DFT results

Within HSE06 hybrid DFT, the C(i)–F(i) pair in silicon (charge 0, spin 1/2, about Cs symmetry, nucleus: Si with 1 C at 1.87 Å and 3 Si at 2.32 to 2.47 Å, 1.87 Å from the atom with the most spin) (remark: sensitive to the k-mesh; the isotropic part lacks core polarization) is found to have a ²⁹Si A-tensor principal component of least magnitude of 29.6 MHz, a ²⁹Si hyperfine parameter A2 (principal values ordered by magnitude) of 30.0 MHz and a largest-magnitude principal value of the ²⁹Si hyperfine tensor of 31.4 MHz.